vitreous HfO2, reaction Hf-O + NH3 → Hf-NH2 + H-O of one molecule with one Hf-O bond, at one 3.55 Å bond picked for a low transition state, with the attacked Hf bonded to 6 O, and the leaving O to 3 Hf at angles of 85°, 95° and 126° to the bond, in the product by r2SCAN+rVV10 (remark: a learned potential made the glass; other bonds change too; the attacked bond doesn't fully break) -> distance from the attacked Hf to the leaving O 3.38 Å, distance from the attacked Hf to the molecule's N 2.26 Å, distance from the molecule's N to the transferred H 1.90 Å, distance from the leaving O to the transferred H 0.99 Å